Simulation summary

We ran DFT (r2SCAN) on Al3CuP2Se2 in P-4m2, tetragonal (T/K = 600) and found that its median mean free path of heat-carrying phonons is 18 nm, its median vg (heat carriers) is 2.6 km s⁻¹ and its median phonon scattering time for heat-carrying modes is 8.3 ps.
When AlNiLa3S7 in P63, hexagonal (T/K = 300) is calculated with DFT (r2SCAN), the median mean free path of heat-carrying phonons is 48 nm, the median vg (heat carriers) is 2.5 km s⁻¹ and the median phonon scattering time for heat-carrying modes is 15 ps.
When LaOBr in P4/nmm (at 600 K) is calculated with DFT (r2SCAN), the median mean free path of heat-carrying phonons is 9.1 nm, the median vg (heat carriers) is 2.5 km s⁻¹ and the median phonon scattering time for heat-carrying modes is 3.7 ps.
We ran r²SCAN+U on γ-MnO2H (T/K = 300) and found that its median mean free path of heat-carrying phonons is 44 nm, its median vg (heat carriers) is 3.9 km s⁻¹ and its median phonon scattering time for heat-carrying modes is 12 ps.
We ran DFT (r2SCAN) on wurtzite AlN (T/K = 600) and found that its median mean free path of heat-carrying phonons is 73 nm, its median vg (heat carriers) is 6.0 km s⁻¹ and its median phonon scattering time for heat-carrying modes is 10 ps.
We ran DFT (r2SCAN) on GaNa3B4O9 in P21/m, monoclinic (T/K = 600) and found that its median mean free path of heat-carrying phonons is 11 nm, its median vg (heat carriers) is 3.2 km s⁻¹ and its median phonon scattering time for heat-carrying modes is 3.1 ps.
When La2B4O9 in P-1, triclinic (T/K = 600) is calculated with DFT (r2SCAN), the median mean free path of heat-carrying phonons is 26 nm, the median vg (heat carriers) is 3.6 km s⁻¹ and the median phonon scattering time for heat-carrying modes is 6.0 ps.
When V2O9P2 in Pbcn, orthorhombic (T/K = 300) is calculated with r²SCAN+U, the median mean free path of heat-carrying phonons is 60 nm, the median vg (heat carriers) is 3.7 km s⁻¹ and the median phonon scattering time for heat-carrying modes is 13 ps.
We ran DFT (r2SCAN) on AlZr3C2 MAX phase (T/K = 600) and found that its median mean free path of heat-carrying phonons is 21 nm, its median vg (heat carriers) is 3.8 km s⁻¹ and its median phonon scattering time for heat-carrying modes is 5.7 ps.
When CuS2F in C2221, orthorhombic (T/K = 300) is calculated with r²SCAN+rVV10, the median mean free path of heat-carrying phonons is 6.6 nm, the median vg (heat carriers) is 2.3 km s⁻¹ and the median phonon scattering time for heat-carrying modes is 2.7 ps.
We ran r²SCAN+rVV10 on AgAlP2S6 in C2 (at 300 K) and found that its median mean free path of heat-carrying phonons is 15 nm, its median vg (heat carriers) is 2.5 km s⁻¹ and its median phonon scattering time for heat-carrying modes is 5.2 ps.
When AlB2-type ScB2 in P6/mmm, hexagonal (T/K = 600) is calculated with DFT (r2SCAN), the median mean free path of heat-carrying phonons is 39 nm, the median vg (heat carriers) is 6.2 km s⁻¹ and the median phonon scattering time for heat-carrying modes is 6.2 ps.
We ran DFT (r2SCAN) on orthorhombic BeSiN2 in Pna21, orthorhombic (T/K = 300) and found that its median mean free path of heat-carrying phonons is 190 nm, its median vg (heat carriers) is 6.8 km s⁻¹ and its median phonon scattering time for heat-carrying modes is 27 ps.
We ran DFT (r2SCAN) on La3AlCrS7 in P21 (at 600 K) and found that its median mean free path of heat-carrying phonons is 14 nm, its median vg (heat carriers) is 2.5 km s⁻¹ and its median phonon scattering time for heat-carrying modes is 5.3 ps.
We ran r²SCAN+U on TiSc2CoO6 in R3, rhombohedral (T/K = 300) and found that its median mean free path of heat-carrying phonons is 50 nm, its median vg (heat carriers) is 4.0 km s⁻¹ and its median phonon scattering time for heat-carrying modes is 10 ps.
We ran DFT (r2SCAN) on ilmenite-type SnCdO3 (T/K = 600) and found that its median mean free path of heat-carrying phonons is 32 nm, its median vg (heat carriers) is 2.8 km s⁻¹ and its median phonon scattering time for heat-carrying modes is 9.3 ps.
When full-Heusler AlNbFe2 (T/K = 600) is calculated with DFT (r2SCAN), the median mean free path of heat-carrying phonons is 27 nm, the median vg (heat carriers) is 3.6 km s⁻¹ and the median phonon scattering time for heat-carrying modes is 9.1 ps.
We ran DFT (r2SCAN) on SnSi2S6 in C2/c (at 600 K) and found that its median mean free path of heat-carrying phonons is 24 nm, its median vg (heat carriers) is 2.4 km s⁻¹ and its median phonon scattering time for heat-carrying modes is 9.1 ps.
When α-FeF3 (T/K = 300) is calculated with r²SCAN+U, the median mean free path of heat-carrying phonons is 11 nm, the median vg (heat carriers) is 3.0 km s⁻¹ and the median phonon scattering time for heat-carrying modes is 3.9 ps.
We ran DFT (r2SCAN) on m-Ni4B3 (T/K = 300) and found that its median mean free path of heat-carrying phonons is 22 nm, its median vg (heat carriers) is 3.2 km s⁻¹ and its median phonon scattering time for heat-carrying modes is 6.1 ps.
We ran DFT (r2SCAN) on GaIr2Nb2Sb in I-42d, tetragonal (T/K = 300) and found that its median mean free path of heat-carrying phonons is 91 nm, its median vg (heat carriers) is 2.5 km s⁻¹ and its median phonon scattering time for heat-carrying modes is 28 ps.
When NbCoGe in F-43m (at 600 K) is calculated with DFT (r2SCAN), the median mean free path of heat-carrying phonons is 24 nm, the median vg (heat carriers) is 3.3 km s⁻¹ and the median phonon scattering time for heat-carrying modes is 7.0 ps.
When α-LaSc3B4O12 (T/K = 600) is calculated with DFT (r2SCAN), the median mean free path of heat-carrying phonons is 2.4 nm, the median vg (heat carriers) is 2.3 km s⁻¹ and the median phonon scattering time for heat-carrying modes is 1.0 ps.
We ran DFT (r2SCAN) on rock-salt TiC in Fm-3m (at 300 K) and found that its median mean free path of heat-carrying phonons is 66 nm, its median vg (heat carriers) is 5.2 km s⁻¹ and its median phonon scattering time for heat-carrying modes is 12 ps.
When Mo2CrSe2S4 in R3m, rhombohedral (T/K = 300) is calculated with r²SCAN+rVV10, the median mean free path of heat-carrying phonons is 140 nm, the median vg (heat carriers) is 3.5 km s⁻¹ and the median phonon scattering time for heat-carrying modes is 30 ps.
We ran DFT (r2SCAN) on LiB6C in Amm2, orthorhombic (T/K = 600) and found that its median mean free path of heat-carrying phonons is 66 nm, its median vg (heat carriers) is 8.5 km s⁻¹ and its median phonon scattering time for heat-carrying modes is 7.3 ps.
We ran DFT (r2SCAN) on NaBa4B3N6 in Im-3m (at 300 K) and found that its median mean free path of heat-carrying phonons is 11 nm, its median vg (heat carriers) is 2.1 km s⁻¹ and its median phonon scattering time for heat-carrying modes is 4.9 ps.
When ZrMnLa2S6 in P21/c, monoclinic (T/K = 300) is calculated with DFT (r2SCAN), the median mean free path of heat-carrying phonons is 24 nm, the median vg (heat carriers) is 2.3 km s⁻¹ and the median phonon scattering time for heat-carrying modes is 7.8 ps.
When SnK2As2S6 in P-3, trigonal (T/K = 300) is calculated with r²SCAN+rVV10, the median mean free path of heat-carrying phonons is 15 nm, the median vg (heat carriers) is 2.1 km s⁻¹ and the median phonon scattering time for heat-carrying modes is 5.5 ps.
We ran DFT (r2SCAN) on HfGd2O5 in Cmcm, orthorhombic (T/K = 300) and found that its median mean free path of heat-carrying phonons is 51 nm, its median vg (heat carriers) is 2.6 km s⁻¹ and its median phonon scattering time for heat-carrying modes is 17 ps.
We ran DFT (r2SCAN) on Cu2CaO4 in I41/a, tetragonal (T/K = 300) and found that its median mean free path of heat-carrying phonons is 60 nm, its median vg (heat carriers) is 3.6 km s⁻¹ and its median phonon scattering time for heat-carrying modes is 16 ps.
We ran DFT (r2SCAN) on Pt2W in Immm, orthorhombic (T/K = 300) and found that its median mean free path of heat-carrying phonons is 23 nm, its median vg (heat carriers) is 1.7 km s⁻¹ and its median phonon scattering time for heat-carrying modes is 15 ps.